Simulation summary

When a freestanding sheet of NiClI (isotropic in-plane strain of +1%) is calculated with HSE03 (remark: doubtful), the ionisation energy is 6.60 eV.